Crystal & Symmetry & Case & Theory & Remark & ΔE_sub [eV] \\
\hline
Ca₃Cu₂P₄Zn₂ & P3̄m1 & Ge_P center (3-fold site), 1 of 12 replaced & SevenNet-0 (machine-learned potential) & - & 1.4 \\
BiO₅RbSr₂ & Immm & S_O center (6-fold site), 1 of 20 replaced & HSE & doubtful: it includes the strain energy of another functional's geometry & 3.7 \\
Mg₂Pb₃S₅ & C2/m & Na_Mg center, 1 of 6 replaced & BEEF-vdW & doubtful & 1.0 \\
AlInN₂ & Pmm2 & Si_In center (site 1 of 2), 1 of 12 replaced & r²SCAN & - & -2.0 \\
BaAu2O2 & Fddd & La substituting for Ba, 1 in 6 & HSE & - & 0.2 \\
Al₅InP₃Sb₃ & P3m1 & Pb_In center, 1 of 4 replaced & mBEEF & doubtful: it includes the strain energy of another functional's geometry & 1.0 \\
LaPbO2Cl & P21/m & Zr substituting for La, 1 in 6 & HSE & doubtful: it includes the strain energy of another functional's geometry & 2.4 \\
SrTiVO5 & C2/c & La substituting for Sr, 1 in 4 & GGA-PBEsol & - & -0.5 \\